Calculated properties

r²SCANh predicts that Sr$_5$Ta$_2$O$_{10}$ (space group P2$_1$) has a calculated least direct gap of 4.72 eV, a calculated band gap with spin-orbit coupling of 4.66 eV, a density of 6.09 g/cm³ and an energy above competing phases of 47 meV/atom.